Computed values

When Mn3Si (Fm-3m, cubic) is calculated with r2SCANh, the net magnetic moment μ is 0.80 Bohr magnetons per atom.

We ran rVV10 on CaC2-type CeC2 and found that its net magnetic moment μ is 0.00 Bohr magnetons per atom.

When GdB6 (Pm-3m, cubic) is calculated with HSE06 (remark: in its own antiferromagnetic order), the net magnetic moment μ is 0.00 Bohr magnetons per atom.

When HoIr (Pm-3m, cubic) is calculated with vdW-DF3-opt2 (remark: 4f moments left out), the net magnetic moment μ is 0.00 Bohr magnetons per atom.

When BaEr2CuO5 (Pnma, orthorhombic) is calculated with r²SCAN (remark: in its own antiferromagnetic order; 4f moments left out), the net magnetic moment μ is 0.00 Bohr magnetons per atom.

When CrSi (P213) is calculated with MS2, the net magnetic moment μ is 0.56 Bohr magnetons per atom.

We ran r²SCAN on MnAl2O4 spinel (Fd-3m, cubic) (remark: in its own antiferromagnetic order) and found that its net magnetic moment μ is 0.00 Bohr magnetons per atom.

We ran r2SCAN+D3 on MnSO4 (Cmcm, orthorhombic) (remark: D3 may have made this false; in its own antiferromagnetic order) and found that its net magnetic moment μ is 0.00 Bohr magnetons per atom.

We ran r2SCAN0 on V (Im-3m, cubic) and found that its net magnetic moment μ is 1.03 Bohr magnetons per atom.

When KEuGeS4 (P21, monoclinic) is calculated with PBE+D3, the net magnetic moment μ is 0.86 Bohr magnetons per atom.

We ran r²SCAN on orthorhombic VIr (remark: in its own antiferromagnetic order) and found that its net magnetic moment μ is 0.00 Bohr magnetons per atom.

We ran RPBE on mcconnellite (CuCrO2) (remark: in its own antiferromagnetic order) and found that its net magnetic moment μ is 0.00 Bohr magnetons per atom.

When C15 NbCr2 (Fd-3m) is calculated with r2SCAN-L, the net magnetic moment μ is 0.00 Bohr magnetons per atom.

When A15 Cr3Ir is calculated with revPBE (remark: in its own antiferromagnetic order), the net magnetic moment μ is 0.00 Bohr magnetons per atom.

We ran r2SCAN+D4 on B2 HfCo and found that its net magnetic moment μ is 0.48 Bohr magnetons per atom.

We ran vdW-DF2 on NaCl-type CeS (remark: in its own antiferromagnetic order) and found that its net magnetic moment μ is 0.00 Bohr magnetons per atom.